| crystal | theory | remark | result | observed |
|---|---|---|---|---|
| film of cubic CdS (110) on cubic antiperovskite Na3OCl (100) | r2SCAN+rVV10 | - | work of separation 0.815 J/m²; shortest distance across 2.11 Å; interface dipole 0.866 eV | - |
| P4/nmm SrHBr(001) on I-42d ZnSnSb2(100) | r2SCAN+rVV10 | - | work of separation 0.112 J/m²; shortest distance across 3.53 Å; interface dipole 0.0271 eV | - |
| film of cubic LaPd3 (100) on orthorhombic NbB (001) | r2SCAN+rVV10 | - | work of separation 4.10 J/m²; shortest distance across 2.07 Å; contact potential 1.32 eV | - |
| film of hexagonal LaSeF (10-12) on tetragonal Si3Ge (210) [diamond structure (310)] | r2SCAN+rVV10 | - | work of separation 1.00 J/m²; shortest distance across 1.70 Å; interface dipole -1.53 eV | - |
| film of cubic BaZrO3 (100) on cubic NaBr (100) | r2SCAN+rVV10 | - | work of separation 0.953 J/m²; shortest distance across 2.78 Å; interface dipole -1.37 eV | - |
| P63/mmc GaS(0001) on F-43m BN(110) | r2SCAN+rVV10 | - | work of separation 0.269 J/m²; shortest distance across 3.34 Å; interface dipole 0.0534 eV | - |
| film of hexagonal GaN (10-10) on tetragonal Ba4As2O (001) | r2SCAN+rVV10 | - | work of separation 1.70 J/m²; shortest distance across 2.46 Å; interface dipole 2.27 eV | - |
| film of tetragonal Zn3P2 (001) on tetragonal BaTiO3 (100) | r2SCAN+rVV10 | - | work of separation 0.953 J/m²; shortest distance across 1.94 Å; interface dipole 2.36 eV | - |
| film of tetragonal Ta5Si3 (101) on orthorhombic CrB (021), fit 2 | r2SCAN+rVV10 | - | work of separation 5.39 J/m²; shortest distance across 2.33 Å; contact potential -0.494 eV | - |
| film of body-centered cubic Nb (110) on rhombohedral KLaO2 (10-14), fit 3 | r2SCAN+rVV10 | this method failed a lab check: work of separation | work of separation 1.12 J/m² | - |
| film of M-GdNbO4 (010) on TiO2 (100) [P4_2/mnm] | r2SCAN+rVV10 | - | work of separation 0.683 J/m²; shortest distance across 1.92 Å; interface dipole -0.530 eV | - |
| film of C11b TaNi2 (110) on rhombohedral ZrCl2 (0001) | r2SCAN+rVV10 | this method failed a lab check: work of separation | work of separation 0.398 J/m² | - |
| film of CsCl-type ErMg (110) on γ-Sr2GeSe4 (010), fit 2 | r2SCAN+rVV10 | this method failed a lab check: work of separation | work of separation 1.70 J/m² | - |
| film of tetragonal Zr5Te4 (110) on hexagonal Ru (0001) | r2SCAN+rVV10 | - | work of separation 2.39 J/m²; shortest distance across 2.52 Å; contact potential -1.54 eV | - |
| Fm-3m NaI(100) on P42/mnm SnO2(100) | r2SCAN+rVV10 | - | work of separation 0.268 J/m²; shortest distance across 2.50 Å; interface dipole -0.306 eV | - |
| film of wurtzite-derived Mg2PN3 (100) on tetragonal NiF2 (101) | r2SCAN+rVV10 | - | work of separation 2.21 J/m²; shortest distance across 1.90 Å; interface dipole -2.76 eV | - |
| film of hexagonal MoN (10-10) on orthorhombic Bi2MoO6 (110) | r2SCAN+rVV10 | this method failed a lab check: work of separation | work of separation 1.58 J/m² | - |
| film of GaSe (0001) [P6_3/mmc] on orthorhombic TlAgTe (001) | r2SCAN+rVV10 | - | work of separation 0.243 J/m²; shortest distance across 3.42 Å; interface dipole 0.0285 eV | - |
| film of face-centered cubic Pt (110) on rhombohedral perovskite LaCuO3 (10-14) | r2SCAN+rVV10 | - | work of separation 2.44 J/m²; shortest distance across 1.95 Å; contact potential -0.479 eV | - |
| film of cubic GaN (100) on β-BiF3 (010) | r2SCAN+rVV10 | - | work of separation 2.83 J/m²; shortest distance across 1.87 Å; interface dipole 1.17 eV | - |
| film of body-centered cubic W (110) on hexagonal Zr (0001) | r2SCAN+rVV10 | - | work of separation 4.77 J/m²; shortest distance across 2.64 Å; contact potential 0.401 eV | - |
| film of body-centered cubic Mo (110) on orthorhombic TiGe2 (010), fit 3 | r2SCAN+rVV10 | - | work of separation 3.50 J/m²; shortest distance across 2.47 Å; contact potential 0.201 eV | - |
| film of tetragonal Cu2HgSiTe4 (001) on cubic BaSnO3 (100) | r2SCAN+rVV10 | - | work of separation 0.853 J/m²; shortest distance across 1.95 Å; interface dipole -0.508 eV | - |
| film of orthorhombic AgCu2PS4 (010) on monoclinic HfO2 (111) | r2SCAN+rVV10 | - | work of separation 0.648 J/m²; shortest distance across 2.01 Å; interface dipole 0.216 eV | - |
| film of cubic Mg2Si (111) on cubic GaAs (111)B, fit 2 | r2SCAN+rVV10 | - | work of separation 1.18 J/m²; shortest distance across 2.60 Å; interface dipole -1.73 eV | - |
| film of face-centered cubic Rh (111) on palmierite-type Ba3P2O8 (0001) | r2SCAN+rVV10 | this method failed a lab check: work of separation | work of separation 0.647 J/m² | - |
| film of cubic BaTe (100) on cubic Mg2Sn (110) | r2SCAN+rVV10 | - | work of separation 0.446 J/m²; shortest distance across 2.97 Å; interface dipole -1.12 eV | - |
| Sr (111)/N-terminated Ti3AlN (001) (antiperovskite type) | r2SCAN+rVV10 | - | work of separation 1.37 J/m²; contact angle 0 degrees; spacing 2.53 Å | - |
| Fm-3m Au(111) on Pbca HfO2(011) | r2SCAN+rVV10 | this method failed a lab check: work of separation | work of separation 0.931 J/m² | - |
| film of body-centered cubic Li (110) on delafossite PtCoO2 (01-12) | r2SCAN+rVV10 | - | work of separation 2.61 J/m²; shortest distance across 1.92 Å; contact potential -1.85 eV | - |
| Ni (111)/Al2O3 (0001) (corundum structure) | r2SCAN+rVV10 | this method failed a lab check: a work of adhesion's change between two substrates | work of separation 1.45 J/m²; work of adhesion (at most twice the metal's surface energy) 1.45 J/m²; contact angle 114 degrees | Ni on Al2O3: work of adhesion 1.192 J/m² (liquid metal, at metal's melting point) |
| film of tetragonal Ta2Ni (110) on cubic LaMg (111) | r2SCAN+rVV10 | - | work of separation 3.27 J/m²; shortest distance across 2.85 Å; contact potential 1.53 eV | - |